{"formula": "fluorinated MgO(111) (13.1 bridging F nm⁻²) with 8.7 HF nm⁻² adsorbed", "case": "removal of one surface atom as H2O(g), simulation cell with a 0.92 nm² cross-section parallel to the surface", "xc": "r2SCAN+rVV10", "remark": "not checked against measurements; a rebuilt layer, which a real surface needn't reach; an upper bound", "energy of removal at the most favourable site found, using surface ligands where any are needed [eV]": 1.28}
{"formula": "Fe_6/ZnO(10-10) (wurtzite, bare surface)", "case": "without surface reaction", "xc": "rev-vdW-DF2", "remark": "the same calculation in r2SCAN+rVV10 missed its lab check; a larger cell may hold a lower, longer shape; rests on an intact structure that is metastable against reacting with the surface; the flat form isn't level", "total energy difference, heaped or upright configuration minus flat-lying configuration [eV]": 0.12}